DFT results

* sinoite (N2OSi2), complex formed by a substitutional Al impurity at the Si site and a N vacancy (Al_Si–V_N), charge -1, spin 1/2, about C1 symmetry, nucleus: Si with 1 O at 1.63 Å and 3 N at 1.70 to 1.72 Å, 5.81 Å from the atom with the most spin: DD-PBE0 on HSE06 geometries Voronoi atomic spin population ρ 0.010 electrons